Computed values

Zr$_{5}$N$_{4}$(310) slab [No. 87]; DFT (r2SCAN); work function φ 2.70 eV
AgSn$_{2}$Te$_{3}$(010) slab [No. 71]; r²SCAN+rVV10; work function φ 4.56 eV
Al$_{7}$Ti$_{8}$SbN$_{16}$(01-3) slab [No. 2]; DFT (r2SCAN); work function φ 2.74 eV
Co$_{2}$TaGa(110) slab [No. 225], no spin; DFT (r2SCAN); work function φ 4.65 eV
La$_{2}$Rh$_{2}$In(021) slab [No. 15]; DFT (r2SCAN); work function φ 3.11 eV
Sm2BiO2 [I4/mmm], (102) surface; r²SCAN+rVV10; work function φ 3.67 eV
La$_{5}$Pb$_{2}$As(100) slab [No. 55]; r²SCAN+rVV10; work function φ 2.78 eV
skutterudite iridium triarsenide(100) slab; DFT (r2SCAN); work function φ 5.07 eV
Zr$_{3}$Ge(100) slab [No. 86]; DFT (r2SCAN); work function φ 3.49 eV
ordered W$_{0.4}$Mo$_{0.6}$(215) slab [No. 139]; DFT (r2SCAN); work function φ 4.12 eV
K$_{2}$AuHg(111) slab [No. 11]; DFT (r2SCAN); work function φ 2.33 eV
TiPd2 [I4/mmm], (112) surface; DFT-PBEsol; work function φ 4.11 eV